{"compound": "PtZnSeTe", "space_group": "P4/mmm", "system": "uniaxially strained by +2.4% along [110], zero transverse strain", "method": "r2SCAN meta-GGA", "remark": "doubtful", "energy relative to the unstrained structure [meV atom⁻¹]": 6.850}
{"compound": "Li2IrCd", "space_group": "F-43m", "method": "r2SCAN meta-GGA", "volume [Å3/atom]": 15.3}